Computed values

NaCuTiS3 (Pnma); r2SCAN+SOC (remark: The undoped crystal's own electrons and holes change the coefficient by 10 μV/K or more up to 10¹⁸ per cm³ at 300 K, up to 10²⁰ at 600 K and up to 10²⁰ at 900 K, and the second set's often at heavier doping and lower temperature too. Those values hang on the gap, and on giving electrons and holes the same relaxation time. r2SCAN usually makes a gap too narrow. HSE06 gives these bands a gap of 0.96 eV); undoped electrical conductivity over relaxation time along the c axis at 300 K 0.0095 ×10¹⁸ per Ω m s; undoped electrical conductivity over relaxation time along the c axis at 600 K 0.31 ×10¹⁸ per Ω m s; undoped electrical conductivity over relaxation time along the c axis at 900 K 1.0 ×10¹⁸ per Ω m s
rhombohedral ordered MgTe0.25Se0.75 (R3m), electron carriers; r2SCAN+SOC; highest power factor normalised by the relaxation time at 600 K with a Seebeck coefficient of magnitude no less than 100 microvolts per K 5.2 ×10¹⁰ W/(m K² s); highest power factor normalised by the relaxation time at 900 K with a Seebeck coefficient of magnitude no less than 100 microvolts per K 12 ×10¹⁰ W/(m K² s)